First-principles data

| Compound | Symmetry | Case | Functional | Remark | γ$_{surf}$ [J/m2] |
|---|---|---|---|---|---|
| Zr-Pt-Au-Al compound Zr$_3$Pt$_2$AuAl$_3$ | P$\bar{6}$2m | (10$\bar{1}$0) surface, 17.7 Å film | HSE12s | doubtful: it includes the strain energy of another functional's geometry | 2.16 |
| BaSrMgAs2 | Cmc21 | (110) surface, 13.1 Å film | r2SCAN | - | 0.91 |
| Mg-Pt-Au compound Mg$_3$PtAu$_2$ | P4/mmm | (101) surface, 9.1 Å film | BEEF-vdW | doubtful: it includes the strain energy of another functional's geometry | 1.15 |
| SrLaPt2P2 | P-3m1 | (11-20) surface, 4.1 Å film | MACE-MPA-0 (machine-learned potential) | - | 1.01 |
| titanium chromium carbide Ti$_2$Cr$_2$C$_3$ | R$\bar{3}$m | (10$\bar{1}$1) surface, 10.1 Å film | r2SCAN | doubtful: the reference from which the result counts may be unsound | 2.60 |
| strontium iron oxide Sr$_2$FeO$_3$ | Immm | (010) surface, 7.6 Å film | HISS | doubtful: it includes the strain energy of another functional's geometry | 1.02 |
| zirconium tantalum carbide ZrTaC$_2$ | P4/nmm | (001) surface, 9.1 Å film | HISS | doubtful: it includes the strain energy of another functional's geometry | 1.74 |
| Pb$_3$CdSSe$_3$(010) surface | Cm | 4.2 Å film | SevenNet-0 (machine-learned potential) | - | 0.12 |
| hafnium niobium nitride HfNb$_2$N | P4/nmm | (100) surface, 9.7 Å film | PBEsol | - | 2.56 |
| MnCoPt2Ni2 | P2/m | (001) surface, 6.3 Å film | PBEsol | - | 1.64 |
| Mg-Sc-Au compound MgScAu$_2$ | P6$_3$/mmc | (11$\bar{2}$0) surface, 11.3 Å film | vdW-DF2 | doubtful: it includes the strain energy of another functional's geometry | 1.06 |
| Ru-Pt compound Ru$_5$Pt | P$\bar{6}$m2 | (11$\bar{2}$0) surface, 5.4 Å film | LDA | doubtful: it includes the strain energy of another functional's geometry | 3.78 |
| strontium gold phosphide SrAuP | Cmc2$_1$ | (100) surface, 12.0 Å film | PBEsol | - | 0.47 |
| Ba-In-Bi compound Ba$_3$In$_2$Bi$_4$ | C2/m | (010) surface, 7.4 Å film | PBEsol | - | 0.53 |
| Ni-Cu compound NiCu$_8$ | I4/mmm | (001) surface, 3.6 Å film | PET-OMat-S (machine-learned potential) | - | 1.70 |
| AgCuHgSiS$_4$(100) surface | I$\bar{4}$ | 5.5 Å film | PBEsol | - | 0.56 |